Calculated properties

[GGA-PBEsol] ordered AlP0.5As0.5 (space group Pmn21): heat of formation = -0.50 eV per atom
[GGA-PBEsol] ordered GaSe0.75S0.25 (space group P3m1) (remark: doubtful: it includes the strain energy of another functional's geometry): heat of formation = -0.57 eV per atom
[GGA-PBEsol] AlN (aluminum nitride): heat of formation = -1.47 eV per atom [experimental value: formation enthalpy -318 kJ/mol (298.15 K)]
[GGA-PBE] Pb2NbTiO6 (space group P4/mmm): heat of formation = -2.15 eV per atom
[BLYP+D3] ordered In0.375Al0.625N (space group Cm) (remark: doubtful: it includes the strain energy of another functional's geometry): heat of formation = -1.14 eV per atom
[GGA-PBE] Hf2ZrMoN4 (space group P-6m2), P-6m2 order with 14% unlike pairs (remark: doubtful: it includes the strain energy of another functional's geometry): heat of formation = -1.19 eV per atom
[vdW-DF-cx] HfTi3N4Cl4 (space group Cmm2): heat of formation = -2.00 eV per atom
[GGA-PBEsol] TiW3Co8 (space group P-4m2): heat of formation = -0.09 eV per atom